Simulation summary

Within DFT (r2SCAN), K3NbO8 (I-42m) is found to have a formation energy of -1.54 eV per atom.
WNbTe4 (P-6m2, No. 187) was studied in LAK (remark: doubtful: it includes the strain energy of another functional's geometry), where its formation energy equals -0.17 eV per atom.
Within SevenNet-l3i5 (machine-learned potential), Fe3Ni2 (P4/mmm) is found to have a formation energy of -0.06 eV per atom.
Sn2CdAg5 (Pmm2, No. 25) was studied in PET-OMAD-S (machine-learned potential), where its formation energy equals -0.03 eV per atom.
ordered Ga0.625Al0.375N (Cm, No. 8) (Cm-type order, 50% pairs of dissimilar atoms) was studied in DFT (PBE), where its formation energy equals -0.82 eV per atom.
Within RPBE, CdGa5P4 (R3m) is found to have a formation energy of -0.25 eV per atom.
Within WC, AgAuSn8 (C222) is found to have a formation energy of -0.06 eV per atom.
GaBePt2 (Fm-3m, No. 225) was studied in DFT (PBEsol), where its formation energy equals -0.55 eV per atom.
Within rSCAN, a two-dimensional (2D) nanosheet of BiTeCl (remark: doubtful: it includes the strain energy of another functional's geometry) is found to have a formation energy of -0.50 eV per atom.
PdMo2Ru (P4/mmm, No. 123) was studied in DFT (PBEsol), where its formation energy equals 0.24 eV per atom.
CrZrN2 (P-3m1, No. 164) was studied in PET-OMat-S (machine-learned potential) (remark: not the ground state), where its formation energy equals -0.89 eV per atom.
ReZrNb2 (P2/m, No. 10) was studied in BLYP (remark: doubtful: it includes the strain energy of another functional's geometry), where its formation energy equals -0.04 eV per atom.
VBiTe4 (P-6m2, No. 187) was studied in PET-OMat-S (machine-learned potential) (remark: doubtful: it includes the strain energy of another functional's geometry), where its formation energy equals -0.05 eV per atom.
Mn4SiP8 (I41/a) was studied in DFT (PBE), where its formation energy equals -0.14 eV per atom.
ordered Cs0.5Rb0.5CoF4 (P4/nmm, No. 129) was studied in PBE+U, where its formation energy equals -2.57 eV per atom.
Within MACE-MPA-0 (machine-learned potential), RuBaO2S (P4/mmm, No. 123) is found to have a formation energy of -1.28 eV per atom.
Within DFT (PBEsol), Ni2PtCoMo4 (P4/mmm, No. 123) is found to have a formation energy of -0.09 eV per atom.
Within DFT (PBE), GaMo6Sb (Pm-3, No. 200) is found to have a formation energy of -0.03 eV per atom.
CrSe2 (P-3m1, No. 164) was studied in r²SCAN+rVV10, where its formation energy equals -0.64 eV per atom.
Within DFT (PBE), GaIn2SbAs2 (Imm2, No. 44) is found to have a formation energy of -0.23 eV per atom.
AlInSe3 (P6_3/mmc, No. 194) was studied in DFT (LDA), where its formation energy equals -0.56 eV per atom.
Within PET-OMat-S (machine-learned potential), Pb5Li18Si3 (P3m1, No. 156) is found to have a formation energy of -0.25 eV per atom.
ZrGeSi2O8 (C2, No. 5) was studied in PW91, where its formation energy equals -2.49 eV per atom.
CdHg4S5 (R3m) was studied in DFT (r2SCAN) (remark: doubtful: it includes the strain energy of another functional's geometry), where its formation energy equals -0.34 eV per atom.